First-principles data

r²SCAN+rVV10 gives CsSn$_{2}$Br$_{5}$ (I4/mcm, #140) a shear modulus μ of 9 GPa and a modulus of elasticity in tension of 23 GPa.
r²SCAN+rVV10 gives Na3SbTe4 (P-43m) a shear modulus μ of 1.6 GPa and a modulus of elasticity in tension of 4.4 GPa.
r²SCAN+rVV10 predicts that magnesium tetraboride (Pnma, #62) has a shear modulus μ of 119 GPa and a modulus of elasticity in tension of 289 GPa.
r2SCAN predicts that LaAlSi (I4$_{1}$md, #109) has a shear modulus μ of 60 GPa and a modulus of elasticity in tension of 144 GPa.
r2SCAN gives BiPd$_{6}$Te$_{3}$ (C2/m, #12) a shear modulus μ of 24 GPa and a modulus of elasticity in tension of 67 GPa.
PBE gives zirconium disilicide (Fddd, #70) a shear modulus μ of 96 GPa and a modulus of elasticity in tension of 231 GPa. Experiment gives ZrSi2 (orthorhombic, Cmcm) a Young's modulus of 270 GPa.
r2SCAN gives PaZrAs$_{2}$ (R$\bar{3}$m, #166) (no spin) a shear modulus μ of 52.9 GPa and a modulus of elasticity in tension of 139 GPa.
r2SCAN predicts that Ta$_{6}$Ni$_{7}$Ir$_{2}$Pt$_{5}$ (Cm, #8) has a shear modulus μ of 86 GPa and a modulus of elasticity in tension of 232 GPa.